Simulation summary

aluminum nitride (AlN), defect pair of Hf incorporated on the Al sublattice and O incorporated on the N sublattice, charge -1, spin 1/2, about Cs symmetry, nucleus: Al with 4 N at 1.86 to 1.90 Å, 3.32 Å from the atom with the most spin, mean of 2 alike by r2SCAN on HSE06 geometries => net unpaired spin inside the atomic Voronoi polyhedron 0.007 electrons
4H-silicon carbide, defect pair of P incorporated on the C sublattice and vanadium incorporated on the Si sublattice, 4H polytype, charge +1, spin 1/2, on the quasi-cubic site of C and the quasi-cubic site of Si, about Cs symmetry, nucleus: Si with 3 C at 1.86 to 1.87 Å and 1 P at 2.17 Å, 3.76 Å from the atom with the most spin, mean of 2 alike by PBEsol on HSE06 geometries => net unpaired spin inside the atomic Voronoi polyhedron 0.009 electrons
gallium arsenide (GaAs), W at an interstitial site, charge +1, spin 1/2, about C3v symmetry, nucleus: Ga with 4 As at 2.40 to 2.59 Å and 1 W at 2.58 Å, 2.58 Å from the atom with the most spin, mean of 3 alike by HSE => net unpaired spin inside the atomic Voronoi polyhedron 0.005 electrons, PAW-sphere s spin population of the atom -0.003 electrons, net p-electron spin within the atom's projector augmented-wave sphere -0.006 electrons, integrated d spin density inside the atomic PAW sphere 0.006 electrons
gallium phosphide (GaP), Ti incorporated on the Ga sublattice, charge -1, spin 1, about Td symmetry, nucleus: P with 3 Ga at 2.33 Å and 1 Ti at 2.45 Å, 2.45 Å from the atom with the most spin, mean of 4 alike by PBEsol on HSE06 geometries => net unpaired spin inside the atomic Voronoi polyhedron 0.035 electrons
monoclinic HfO2 in P21/c, Ca on Hf's site next to Ta on Hf's site, charge -2, spin 1/2, about C1 symmetry, nucleus: Hf with 7 O at 2.05 to 2.24 Å, 3.41 Å from the atom with the most spin by PBEsol on HSE06 geometries => net unpaired spin inside the atomic Voronoi polyhedron 0.012 electrons
diamond-cubic Ge in Fd-3m, vacancy of Ge next to interstitial H, at the measured lattice, charge -2, spin 1/2, about Cs symmetry, nucleus: Ge with 4 Ge at 2.45 to 2.49 Å, 4.31 Å from the atom with the most spin, mean of 2 alike by DD-PBE0 on HSE06 geometries (remark: probably depends on the cell's size; sensitive to the k-mesh) => net unpaired spin inside the atomic Voronoi polyhedron 0.033 electrons
gallium nitride (GaN), defect pair of Fe incorporated on the Ga sublattice and Mg incorporated on the Ga sublattice, charge -1, spin 5/2, about Cs symmetry, nucleus: Mg with 4 N at 2.03 to 2.05 Å, part of the defect, 3.16 Å from the atom with the most spin by r2SCAN on HSE06 geometries => net unpaired spin inside the atomic Voronoi polyhedron 0.010 electrons
ordered Hf0.5Zr0.5O2 in Pc, defect pair of Al incorporated on the Zr sublattice and Y incorporated on the Zr sublattice, polar orthorhombic phase, Hf and Zr in alternate (001) planes, charge -1, spin 1/2, about C1 symmetry, nucleus: Hf with 7 O at 2.06 to 2.32 Å, 3.58 Å from the atom with the most spin by HSE (remark: this charge is never the stable one) => net unpaired spin inside the atomic Voronoi polyhedron -0.001 electrons, integrated d spin density inside the atomic PAW sphere -0.001 electrons
silicon (Si), defect pair of an Al substitutional and an Au substitutional, charge 0, spin 1, about C3v symmetry, nucleus: Si with 4 Si at 2.35 to 2.36 Å, 7.73 Å from the atom with the most spin, mean of 6 alike by r2SCAN on HSE06 geometries (remark: the ground state is unsure) => net unpaired spin inside the atomic Voronoi polyhedron 0.014 electrons
α-alumina, defect pair of F incorporated on the O sublattice and F incorporated on the O sublattice, charge -1, spin 1/2, about C1 symmetry, nucleus: F with 3 Al at 1.83 to 2.11 Å and 1 F at 2.06 Å, part of the defect, 3.01 Å from the atom with the most spin by HSE (remark: this charge is never the stable one) => net unpaired spin inside the atomic Voronoi polyhedron 0.000 electrons
zincblende Si0.5Ge0.5, vanadium at an interstitial site, an ordered alloy, charge 0, spin 1/2, about C3v symmetry, nucleus: Si with 4 Ge at 2.39 to 2.40 Å, 4.6 Å from the atom with the most spin, mean of 6 alike by PBEsol on HSE06 geometries (remark: the ground state is unsure) => net unpaired spin inside the atomic Voronoi polyhedron 0.001 electrons
indium phosphide (InP), defect pair of O incorporated on the P sublattice and Si incorporated on the In sublattice, charge +1, spin 1/2, about Cs symmetry, nucleus: In with 1 O at 2.27 Å and 3 P at 2.55 to 2.65 Å, 4.02 Å from the atom with the most spin by PBEsol on HSE06 geometries (remark: this charge is never the stable one) => net unpaired spin inside the atomic Voronoi polyhedron 0.047 electrons
cassiterite (tin dioxide), Mn incorporated on the Sn sublattice, charge +1, spin 2, about C2v symmetry, nucleus: Sn with 6 O at 2.05 to 2.11 Å, 3.7 Å from the atom with the most spin, mean of 4 alike by HSE => net unpaired spin inside the atomic Voronoi polyhedron 0.001 electrons, PAW-sphere s spin population of the atom 0.001 electrons
beta-silicon nitride, defect pair of Hf incorporated on the Si sublattice and a vacant N site, charge 0, spin 1/2, on the N site with 3 Si at a mean 1.73 Å, about Cs symmetry, nucleus: Hf with 4 N at 2.01 to 2.74 Å, part of the defect and with the most spin by HSE => net unpaired spin inside the atomic Voronoi polyhedron 0.269 electrons, PAW-sphere s spin population of the atom 0.001 electrons, net p-electron spin within the atom's projector augmented-wave sphere 0.008 electrons, integrated d spin density inside the atomic PAW sphere 0.195 electrons
hafnium silicate (HfSiO4) in I41/amd, defect pair of P incorporated on the Si sublattice and Ti incorporated on the Hf sublattice, charge 0, spin 1/2, about C2v symmetry, nucleus: Ti with 8 O at 2.08 to 2.63 Å, part of the defect and with the most spin by DD-PBE0 on HSE06 geometries => net unpaired spin inside the atomic Voronoi polyhedron 0.924 electrons
monoclinic ZrO2 in P21/c, Ga on Zr's site, charge +1, spin 1, about C1 symmetry, nucleus: Zr with 7 O at 2.06 to 2.27 Å, 3.72 Å from the atom with the most spin by r2SCAN on HSE06 geometries (remark: a lower, rearranged state exists) => net unpaired spin inside the atomic Voronoi polyhedron -0.020 electrons
α-quartz SiO2 in P3221, interstitial Ir, charge 0, spin 1/2, about C1 symmetry, nucleus: Si with 4 O at 1.64 to 2.03 Å and 1 Ir at 2.25 Å, 2.25 Å from the atom with the most spin by PBEsol on HSE06 geometries => net unpaired spin inside the atomic Voronoi polyhedron -0.011 electrons
boron nitride (BN) in F-43m, defect pair of C incorporated on the B sublattice and C incorporated on the B sublattice, charge -1, spin 1/2, about C1 symmetry, nucleus: C with 1 C at 1.45 Å and 3 N at 1.47 to 1.49 Å, part of the defect, 1.45 Å from the atom with the most spin by r2SCAN on HSE06 geometries (remark: this charge is never the stable one) => net unpaired spin inside the atomic Voronoi polyhedron 0.005 electrons
sinoite (disilicon dinitride oxide), Co incorporated on the Si sublattice, charge 0, spin 5/2, about C1 symmetry, nucleus: Co with 1 O at 1.78 Å and 3 N at 1.81 to 1.84 Å, part of the defect and with the most spin by PBEsol on HSE06 geometries => net unpaired spin inside the atomic Voronoi polyhedron 2.946 electrons
tetragonal strontium titanate in I4/mcm, Os incorporated on the Ti sublattice, charge 0, spin 1, about C1 symmetry, nucleus: Os with 6 O at 1.93 to 2.00 Å, part of the defect and with the most spin by PBEsol on HSE06 geometries (remark: some of the distortion may be the host's own) => net unpaired spin inside the atomic Voronoi polyhedron 1.142 electrons
carbon (C) in Fd-3m, Fe substitutional, charge -1, spin 1/2, about C3v symmetry, nucleus: Fe with 4 C at 1.75 Å, part of the defect and with the most spin by r2SCAN on HSE06 geometries => net unpaired spin inside the atomic Voronoi polyhedron 0.595 electrons
hexagonal lanthanum oxide in P-3m1, Ti incorporated on the La sublattice, charge +2, spin 1/2, about Cs symmetry, nucleus: La with 7 O at 2.35 to 2.83 Å, 4.98 Å from the atom with the most spin, mean of 2 alike by r2SCAN on HSE06 geometries => net unpaired spin inside the atomic Voronoi polyhedron 0.000 electrons